DFT results

Formula  System  Functional  Remark  ε(+2/0) − E_VBM of bixbyite In2O3 [eV]
vacant O site near the interface of amorphous Al2O3 on bixbyite-phase In2O3(001)  0.1 Å into the amorphous Al2O3 from interface 1, at a site bonded to 2 Al + 2 In  HISS  one site in one model; a nearby site is lower; a lower state of another sort isn't counted; includes a wider rearrangement of the stack; not converged with the cell's size; a lower structure may be missing; the same calculation in HSE06 missed its lab check  3.20